Within rSCAN, monoclinic ordered Hf0.75Zr0.25Se0.5S0.5Te (space group Cm, monoclinic) (remark: doubtful: it includes the strain energy of another functional's geometry) is found to have a mixing enthalpy with respect to Cm Hf3ZrSe4Te4 and Cm Hf3ZrS4Te4 of 0.386 meV per atom.